Simulation summary

Crystal	System	Functional	Q$_{Bader}$(Ca), mean [e]	Q$_{Bader}$(Zr), mean [e]	Q$_{Bader}$(O), mean [e]
polar orthorhombic (Pca21) ZrO$_{2}$ with Ca on 3.12% of the cation sites and compensating vacancies on 1.56% of the O sites	film constrained in plane to the (111) net of the polar phase, biaxially strained by +3%, own lowest-energy orientation, alloy modeled by one Zr$_{31}$CaO$_{63}$ SQS	r2SCAN+rVV10	1.59	2.69	-1.35